DFT results

With r2SCAN meta-GGA, we obtain for a neutral vacant O site (Va_O) in double perovskite Gd₂MgIrO₆ a vacancy-induced change in total magnetic moment of 0.00 μ_B.
With r2SCAN meta-GGA, we obtain for the (321) surface of V6MnSi in Pm-3 a surface energy of 2.70 J/m2.